With r2SCAN meta-GGA, we obtain for vanadium (V, which isn't a vacancy) on Hf's site in HfSiO4 (I41/amd) (net spin 1 μB at charge 0 and 2 μB at charge -1) (remark: the carrier changes its orbital on the way; from an extrapolated curve; such barriers missed their lab check, and real ones can be far lower) a classical electron capture barrier at charge 0 from the configuration coordinate diagram of 2.00 eV and a classical hole capture barrier at charge -1 from the configuration coordinate diagram of 0.39 eV.